Computed values

[r²SCAN] tetragonal Y2Pt3AgGe4 in #115: E_form = -0.81 eV/atom
[r²SCAN+U+rVV10] monoclinic NiUCl6 in #12: hole mass 2° off the a-axis = 7.2 m_0, hole effective mass at 2° from the normal to the ab plane = 38 m_0
[r²SCAN] Ag3Au3Al2 in P-62m: elastic shear modulus = 39.2 GPa, Young's modulus E = 107 GPa, Poisson's ratio = 0.36, mass density = 11.9 g/cc, bulk modulus = 124 GPa, universal anisotropy index A^U = 0.06
[r²SCAN] orthorhombic MgPd5 in #65: elastic shear modulus = 51.3 GPa, Young's modulus E = 139 GPa, Poisson's ratio = 0.35, mass density = 10.2 g/cc, bulk modulus = 157 GPa, universal anisotropy index A^U = 1.5